Simulation summary

GaN (gallium nitride), phosphorus-for-nitrogen substitution next to a manganese-for-gallium substitution (P_N–Mn_Ga), charge +2, spin 1, about C3v symmetry, nucleus: Ga with 4 N at 1.91 to 2.02 Å, 2.96 Å from the atom with the most spin, mean of 3 alike
functional: r2SCAN on HSE06 geometries
remark: the isotropic part lacks core polarization; in a test radical the isotropic part was over 25% off the all-electron value
isotropic hyperfine parameter a(⁶⁹Ga): 32.5 MHz
⁶⁹Ga anisotropic hyperfine parameter b (A∥ = a + 2b): 2.87 MHz

monoclinic Ga₂O₃, lithium interstitial next to a zinc-for-gallium substitution (Liᵢ–Zn_Ga), charge +2, spin 1, on the Ga site with 4 O at a mean 1.84 Å, about Cs symmetry, nucleus: Ga with 4 O at 1.82 to 1.86 Å, 3.25 Å from the atom with the most spin, mean of 2 alike
functional: HSE06
remark: the isotropic part lacks core polarization
isotropic hyperfine parameter a(⁶⁹Ga): -10.4 MHz
⁶⁹Ga anisotropic hyperfine parameter b (A∥ = a + 2b): 0.25 MHz